Calculated properties

We ran r2SCAN meta-GGA on Ag₂CuKSe₂ in C2/m, monoclinic and found that its number of electrons in occupied 4p states per Se atom is 5.0 and its occupied Se 4p band centre relative to the VBM is -3.28 eV.
We ran r²SCAN+rVV10 on Ba₈Bi₅Se in I4̄, tetragonal and found that its number of electrons in occupied 4p states per Se atom is 5.4 and its occupied Se 4p band center relative to the Fermi level is -2.41 eV.
When CrPd₉Sb₂ in P4/mmm, tetragonal is calculated with r2SCAN meta-GGA, the number of electrons in occupied 3d states per Cr atom is 4.8, the occupied Cr 3d band center relative to the Fermi level is -1.53 eV, the number of electrons in occupied 4d states per Pd atom is 9.4, the occupied Pd 4d band center relative to the Fermi level is -2.85 eV, the number of electrons in occupied 5s states per Sb atom is 1.6 and the occupied Sb 5s band center relative to the Fermi level is -9.93 eV.
When Tl2Ag2NpSe4 in C2/m is calculated with r²SCAN+rVV10, the number of electrons in occupied 6s states per Tl atom is 1.9, the occupied Tl 6s band centre relative to the VBM is -4.62 eV, the number of electrons in occupied 6p states per Tl atom is 1.0, the number of electrons in occupied 4d states per Ag atom is 9.8, the occupied Ag 4d band centre relative to the VBM is -3.90 eV and the number of electrons in occupied 6d states per Np atom is 2.3.
When Ti5GaSn3 in P63/mcm is calculated with r2SCAN meta-GGA, the number of electrons in occupied 3d states per Ti atom is 3.0, the occupied Ti 3d band center relative to the Fermi level is -1.40 eV, the number of electrons in occupied 4s states per Ga atom is 1.2, the occupied Ga 4s band center relative to the Fermi level is -6.71 eV, the number of electrons in occupied 4p states per Ga atom is 2.3 and the occupied Ga 4p band center relative to the Fermi level is -3.22 eV.
When ZrNi2ZnAl4 in I4/mmm is calculated with r2SCAN meta-GGA, the number of electrons in occupied 4d states per Zr atom is 3.6, the occupied Zr 4d band center relative to the Fermi level is -1.87 eV, the number of electrons in occupied 3d states per Ni atom is 9.0, the occupied Ni 3d band center relative to the Fermi level is -2.36 eV, the number of electrons in occupied 3d states per Zn atom is 9.9 and the occupied Zn 3d band center relative to the Fermi level is -7.27 eV.
When herbertsmithite (Cl₂Cu₃H₆O₆Zn) is calculated with r²SCAN+U, the number of electrons in occupied 3d states per Cu atom is 9.2, the occupied Cu 3d band centre relative to the VBM is -3.20 eV, the number of electrons in occupied 3d states per Zn atom is 10, the occupied Zn 3d band centre relative to the VBM is -4.05 eV, the number of electrons in occupied 2p states per O atom is 5.2 and the occupied O 2p band centre relative to the VBM is -3.65 eV.
When RbAgSnBr4 in P21/m is calculated with r²SCAN+rVV10, the number of electrons in occupied 4p states per Rb atom is 6.0, the occupied Rb 4p band centre relative to the VBM is -10.09 eV, the number of electrons in occupied 4d states per Ag atom is 9.9, the occupied Ag 4d band centre relative to the VBM is -2.29 eV, the number of electrons in occupied 5s states per Sn atom is 1.9 and the occupied Sn 5s band centre relative to the VBM is -5.01 eV.